GGA-PBEsol run on Ir [Fm-3m], Au on Ir's site at the 1/2⟨110⟩ edge dislocation, Burgers vector 1/2⟨110⟩, line along ⟨112⟩, glide plane (111), one defect per 9.4 Å of line (remark: the same calculation in r2SCAN missed its lab check in other metals) finished: dislocation binding energy E_b (E_b > 0 means attraction) = 0.86 eV
RPBE on PBEsol geometries run on rhodium [Fm-3m, cubic], Ga_Rh at the 1/2⟨110⟩ edge dislocation, 1/2⟨110⟩(111) slip system, dislocation line along ⟨112⟩, one defect every 9.3 Å along the dislocation (remark: the same calculation in r2SCAN missed its lab check in other metals) finished: dislocation binding energy E_b (E_b > 0 means attraction) = 0.28 eV
HSE06 on r²SCAN geometries run on SiC [P63mc], Si vacancy at the Si core of the Frank partial of vacancy type, 4H polytype, Burgers vector 1/4[0001], line along ⟨11-20⟩, fault plane (0001), lowest core structure found, one defect per 12.3 Å of line (remark: the same calculation in r2SCAN missed its lab check in Si; a neighbour fills the vacancy at the core or in the bulk) finished: binding energy to the dislocation in charge state +1 (positive = attractive) = 3.50 eV, binding energy to the dislocation in charge state +2 (positive = attractive) = 3.38 eV, binding energy to the dislocation in charge state -1 (positive = attractive) = 3.73 eV, binding energy to the dislocation in charge state -2 (positive = attractive) = 4.00 eV
HSE06 on r²SCAN geometries run on gallium arsenide [F-43m, cubic], Fe_Ga at the Ga core of the 90° Shockley partial dislocation, Burgers vector 1/6⟨112⟩, line along ⟨110⟩, glide plane (111), core structure: glide set, with the double-period reconstruction, one defect per 16.0 Å of line (remark: the same calculation in r2SCAN missed its lab check in Si; includes the potential of a charged line, which depends on the cell) finished: dislocation binding energy for a Fermi level 0.45 eV above the valence band maximum, positive if attractive = 0.54 eV, dislocation binding energy for a Fermi level 1.19 eV above the valence band maximum, positive if attractive = 0.12 eV